## Mo3Al (space group Fm-3m)
PBEsol results
calculated density: 8.681 g/cm^3
average distance from each atom to its closest neighbor: 2.694 angstrom
unit-cell parameter a: 6.222 angstrom
⟨d⟩ from the Mo site to its 8 NNs: 2.694 angstrom
measured: Mo3Al (Pm-3n): density = 8.619 g/cm³ (X-ray)

## PbSn3O8 (space group Immm, no. 71)
r²SCAN results
calculated density: 7.584 g/cm^3
average distance from each atom to its closest neighbor: 2.073 angstrom
unit-cell parameter a: 6.517 angstrom
lattice parameter b: 6.805 angstrom
c-axis lattice parameter: 6.826 angstrom
⟨d⟩ from the Sn site to its 6 NNs: 2.074 angstrom

## Ru2CrY2 (space group Immm, no. 71)
r²SCAN results
calculated density: 7.421 g/cm^3
average distance from each atom to its closest neighbor: 2.624 angstrom
unit-cell parameter a: 3.730 angstrom
lattice parameter b: 5.762 angstrom
c-axis lattice parameter: 8.994 angstrom
⟨d⟩ from the Cr site to its 4 NNs: 2.385 angstrom

## CoHf5 (space group Cmmm, no. 65)
PBEsol results
calculated density: 13.81 g/cm^3
average distance from each atom to its closest neighbor: 2.780 angstrom
unit-cell parameter a: 3.182 angstrom
lattice parameter b: 14.49 angstrom
c-axis lattice parameter: 4.963 angstrom
mean distance between the Hf site and its first-shell neighbors: 3.047 angstrom

## SnO2 (space group I-42d)
HSE06 results
calculated density: 3.579 g/cm^3
average distance from each atom to its closest neighbor: 1.932 angstrom
unit-cell parameter a: 5.808 angstrom
c-axis lattice parameter: 8.291 angstrom
⟨d⟩ from the Sn site to its 4 NNs: 1.932 angstrom
measured: SnO2 (tetragonal, P42/mnm): density = 7 g/cm³

## LiGeNO (space group Pmmn)
PBEsol results
calculated density: 5.216 g/cm^3
average distance from each atom to its closest neighbor: 1.983 angstrom
unit-cell parameter a: 2.880 angstrom
lattice parameter b: 4.033 angstrom
c-axis lattice parameter: 6.006 angstrom
⟨d⟩ from the Ge site to its 6 NNs: 1.989 angstrom

## Hf3S2Te4 (space group P3m1, no. 156)
r²SCAN+rVV10 results
calculated density: 7.342 g/cm^3
average distance from each atom to its closest neighbor: 2.730 angstrom
unit-cell parameter a: 3.849 angstrom
c-axis lattice parameter: 19.57 angstrom
⟨d⟩ from the Hf site to its 6 NNs: 2.768 angstrom

## AgZnSb (space group P6_3mc, no. 186)
PBEsol results
calculated density: 7.710 g/cm^3
average distance from each atom to its closest neighbor: 2.740 angstrom
unit-cell parameter a: 4.278 angstrom
c-axis lattice parameter: 8.018 angstrom
⟨d⟩ from the Ag site to its 7 NNs: 2.772 angstrom

## AuKSe (space group P4/nmm, no. 129)
r²SCAN results
calculated density: 6.738 g/cm^3
average distance from each atom to its closest neighbor: 2.967 angstrom
unit-cell parameter a: 4.485 angstrom
c-axis lattice parameter: 7.719 angstrom
⟨d⟩ from the Au site to its 4 NNs: 2.805 angstrom

## AlNiTi (space group P6_3/mmc, no. 194)
PBEsol results
calculated density: 5.491 g/cm^3
average distance from each atom to its closest neighbor: 2.497 angstrom
unit-cell parameter a: 4.246 angstrom
c-axis lattice parameter: 5.173 angstrom
⟨d⟩ from the Ni site to its 11 NNs: 2.651 angstrom

## Sn8Ni7Cu (space group P-3m1, no. 164)
r²SCAN results
calculated density: 8.607 g/cm^3
average distance from each atom to its closest neighbor: 2.555 angstrom
unit-cell parameter a: 7.936 angstrom
c-axis lattice parameter: 5.038 angstrom
⟨d⟩ from the Cu site to its 8 NNs: 2.626 angstrom

## La4PdCuZn2 (space group P-6m2)
rVV10 results
calculated density: 6.458 g/cm^3
average distance from each atom to its closest neighbor: 2.883 angstrom
unit-cell parameter a: 4.534 angstrom
⟨d⟩ from the La site to its 6 NNs: 3.148 angstrom

## GaAuSc (space group C2/m, no. 12)
r²SCAN results
calculated density: 9.370 g/cm^3
average distance from each atom to its closest neighbor: 2.644 angstrom
unit-cell parameter a: 10.07 angstrom
lattice parameter b: 4.355 angstrom
c-axis lattice parameter: 6.664 angstrom
lattice parameter β (conventional cell): 130.9 deg

## Sn4SbAs2 (space group C2)
PBEsol results
calculated density: 6.027 g/cm^3
average distance from each atom to its closest neighbor: 2.732 angstrom

## Sn6Mn (space group Cmcm, no. 63)
r²SCAN results
calculated density: 7.137 g/cm^3
average distance from each atom to its closest neighbor: 2.911 angstrom
unit-cell parameter a: 9.008 angstrom
lattice parameter b: 6.761 angstrom
c-axis lattice parameter: 11.72 angstrom
⟨d⟩ from the Sn site to its 11 NNs: 3.312 angstrom

## Hg2MgSeTe2 (space group P3m1)
r²SCAN results
calculated density: 6.474 g/cm^3
average distance from each atom to its closest neighbor: 2.747 angstrom
unit-cell parameter a: 4.518 angstrom
c-axis lattice parameter: 11.02 angstrom
⟨d⟩ from the Mg site to its 4 NNs: 2.709 angstrom

## PbCd3S4 (space group Cc)
HSE06 results
calculated density: 5.200 g/cm^3
average distance from each atom to its closest neighbor: 2.559 angstrom
unit-cell parameter a: 8.307 angstrom
lattice parameter b: 14.57 angstrom
c-axis lattice parameter: 8.270 angstrom
lattice parameter β (conventional cell): 120.9 deg

## ThNa2Sb2 (space group P-3m1, no. 164)
HSE06 results
calculated density: 5.492 g/cm^3
average distance from each atom to its closest neighbor: 3.098 angstrom
unit-cell parameter a: 4.754 angstrom
c-axis lattice parameter: 8.054 angstrom
⟨d⟩ from the Sb site to its 7 NNs: 3.169 angstrom

## Ag2BiPO6 (space group C2/m)
HSE06 results
calculated density: 6.425 g/cm^3
average distance from each atom to its closest neighbor: 1.824 angstrom
unit-cell parameter a: 13.40 angstrom
lattice parameter b: 6.740 angstrom
c-axis lattice parameter: 6.316 angstrom
lattice parameter β (conventional cell): 91.08 deg

## Au7Mn (space group I4/mmm, no. 139)
PBEsol results
calculated density: 17.74 g/cm^3
average distance from each atom to its closest neighbor: 2.870 angstrom
unit-cell parameter a: 5.760 angstrom
c-axis lattice parameter: 8.090 angstrom
⟨d⟩ from the Au site to its 12 NNs: 2.873 angstrom

## Ta2IrGe2 (space group C2/m, no. 12)
r²SCAN results
calculated density: 14.25 g/cm^3
average distance from each atom to its closest neighbor: 2.525 angstrom
unit-cell parameter a: 9.463 angstrom
lattice parameter b: 4.170 angstrom
c-axis lattice parameter: 9.240 angstrom
lattice parameter β (conventional cell): 116.6 deg

## ordered Sn0.2Ge0.8Te (space group C2/m, no. 12)
PBEsol results
calculated density: 6.530 g/cm^3
average distance from each atom to its closest neighbor: 2.943 angstrom
unit-cell parameter a: 14.01 angstrom
lattice parameter b: 4.220 angstrom
c-axis lattice parameter: 10.36 angstrom
lattice parameter β (conventional cell): 119.5 deg

## InZnSr (space group C2/m, no. 12)
PBEsol results
calculated density: 5.775 g/cm^3
average distance from each atom to its closest neighbor: 2.915 angstrom
unit-cell parameter a: 11.23 angstrom
lattice parameter b: 4.765 angstrom
c-axis lattice parameter: 7.793 angstrom
lattice parameter β (conventional cell): 132.4 deg

## IrPt4 (space group Immm)
PBEsol results
calculated density: 21.79 g/cm^3
average distance from each atom to its closest neighbor: 2.726 angstrom
unit-cell parameter a: 2.766 angstrom
lattice parameter b: 3.882 angstrom
c-axis lattice parameter: 13.80 angstrom
⟨d⟩ from the Pt site to its 12 NNs: 2.760 angstrom